crystal; space group; functional; result
ScCuBi2; P4/nmm; r2SCAN meta-GGA; DOS at EF with SOC 0.33 per eV per atom
MgInSn2; P4/mmm; r2SCAN meta-GGA; DOS at EF with SOC 0.40 per eV per atom
AuInP2; C2/m; r2SCAN meta-GGA; DOS at EF with SOC 0.20 per eV per atom
DyV6Sn6; P6/mmm; r2SCAN meta-GGA; DOS at EF with SOC 0.31 per eV per atom
Ba2AlSnS5; Cmc2_1; r2SCAN+rVV10; DOS at EF with SOC 0.14 per eV per atom
ScTaRh6; Fm-3m; r2SCAN meta-GGA; "DOS at EF with SOC 0.60 per eV per atom; cohesive energy per atom with spin-orbit coupling (SOC) 6.04 eV/atom"
Ba3Pd4Sb4; C2/m; r2SCAN+rVV10; DOS at EF with SOC 0.45 per eV per atom
CoRhSb2; Pmma; r2SCAN meta-GGA; DOS at EF with SOC 0.47 per eV per atom